First-principles data

Q: What does RPBE give for zinc-blende CdS [F-43m]?
A: The bulk modulus B<sub>0</sub> is 48 GPa.
In experiments on CdS (wurtzite, P63mc), the bulk modulus is 62.7 GPa.

Q: What does SevenNet-l3i5 (machine-learned potential) give for Sn<sub>2</sub>NiPt [Pnnm]?
A: The bulk modulus B<sub>0</sub> is 118 GPa.

Task: estimate the PBEsol result for SnIn<sub>2</sub>MgN<sub>4</sub> [Pm].
Answer: bulk modulus B<sub>0</sub> 130 GPa

Task: estimate the PET-OMat-S (machine-learned potential) result for TiCo6Si3Ge3 [P3m1].
Answer: bulk modulus B<sub>0</sub> 185 GPa

Q: What does PET-MAD-S 1.6 (machine-learned potential) give for Zr4TiC5 [C2/m]?
A: The bulk modulus B<sub>0</sub> is 212 GPa.

Q: What does MACE-MPA-0 (machine-learned potential) give for HfSiO<sub>4</sub> [I4<sub>1</sub>/amd]?
A: The bulk modulus B<sub>0</sub> is 219 GPa.

Task: estimate the PET-OMat-S (machine-learned potential) result for Sb<sub>4</sub>SeTe<sub>5</sub> [Cm].
Answer: bulk modulus B<sub>0</sub> 13 GPa

Task: estimate the PET-OMAD-S (machine-learned potential) result for CdSnPAs [R3m].
Answer: bulk modulus B<sub>0</sub> 56 GPa

Q: What does PET-MAD-S 1.6 (machine-learned potential) give for BaMg4Y [P-6m2]?
A: The bulk modulus B<sub>0</sub> is 27 GPa.

Q: What does PBEsol give for spinel MgIn2O4 [Fd-3m]?
A: The bulk modulus B<sub>0</sub> is 142 GPa.

Task: estimate the PET-OMat-S (machine-learned potential) result for V<sub>2</sub>Nb<sub>5</sub> [C2/m].
Answer: bulk modulus B<sub>0</sub> 169 GPa

Q: What does MACE-MPA-0 (machine-learned potential) give for TiGeO4 [Cmmm]?
A: The bulk modulus B<sub>0</sub> is 189 GPa.

Q: What does PBEsol give for ZnCdBe<sub>2</sub>TeSe<sub>3</sub> [Cm]?
A: The bulk modulus B<sub>0</sub> is 63 GPa.

Task: estimate the PET-OMAD-S (machine-learned potential) result for A15 PtNb<sub>3</sub>.
Answer: bulk modulus B<sub>0</sub> 198 GPa

Q: What does PET-OMat-S (machine-learned potential) give for BiNi<sub>2</sub>Y<sub>2</sub>Sb [R3m]?
A: The bulk modulus B<sub>0</sub> is 83 GPa.

Task: estimate the PBE result for Ta [Im-3m].
Answer: bulk modulus B<sub>0</sub> 197 GPa
Experiment gives it a bulk modulus of 200 GPa (300 K).